Calculations on silver on the copper site (site 3 of 3) in trigonal NiCu$_2$Zn$_3$ (P$\bar{3}$m1) (1 in 12) with optB86b-vdW yield a near-Fermi-level density of states (DOS, window half-width ≈ 0.4 eV) of 0.348 states/eV per atom. Calculations on the neutral germanium vacancy (next to 2 Co and 4 Fe) in monoclinic Fe$_5$CoGe$_6$ (P2/m) (24-atom cell) with DFT (PBEsol) yield a near-Fermi-level density of states (DOS, window half-width ≈ 0.4 eV) of 0.807 states/eV per atom, a spin polarization near the Fermi level of -51.13 %, a total spin magnetic moment of the cell of 14.59 μB and a largest atomic spin magnetic moment of 1.618 μB.